TM gives a (0 1 0)-oriented surface of monoclinic Rb₂SrSn₂Se₄ [No. 12] (8.4-Å-thick slab) an E_vac − E_VBM of 4.00 eV.
DFT (PBEsol) predicts that a (1 0 0)-oriented surface of tetragonal NiTaO₄ [No. 109] (9.8-Å-thick slab) (remark: doubtful: two programs disagree under PBEsol) has a largest local spin magnetic moment μ_spin of 1.279 μB.
HSE06 hybrid DFT gives a (1 0 0)-oriented surface of orthorhombic La₃Al₂Sn₂ [No. 71] (6.6-Å-thick slab) a WF of 3.52 eV.
r2SCAN meta-GGA predicts that triclinic Pt₄Se₃S [No. 2] has a formation energy from the elements of -0.41 eV/atom.
r2SCAN+SOC predicts that a (1 1 0)-oriented surface of cubic HfPdCuGa [No. 216] (4.4-Å-thick slab) has a WF of 4.21 eV.
PET-MAD-S 1.6 (machine-learned potential) predicts that a (112̄0)-oriented surface of trigonal SrHfB₂C₂ [No. 164] (5.9-Å-thick slab) has an E_surf of 1.10 J/m².
r2SCAN+D3(BJ) gives a sheet of NbMoSe3Te [Pmn21] (3 layers) a mean density of states in a window of roughly ±0.2 eV centred on E_F of 0.732 states/eV per atom.
DFT (PBEsol) gives a (0001)-oriented surface of rhombohedral Co₄Cu [No. 166] (10.1-Å-thick slab) an E_surf of 2.36 J/m².